DFT results

At the r2SCAN level, interstitial Sb (Sbᵢ) diffusion in bixbyite Y₂O₃ (+5 charge state) (remark: r2SCAN's barrier changed by -0.42 eV from the smaller supercell to the larger, so it may not be converged in the cell's size; In r2SCAN a form with the displaced host atom further from the guest, or the host further rearranged, lies up to 0.3 eV below the lowest compact form) shows a migration barrier for 3D diffusion of 1.95 eV. According to r2SCAN, the (001) Co₂B surface (space group Fddd, no. 70) (terminated by 2 Co over Co) has a vacuum work function of 4.69 eV.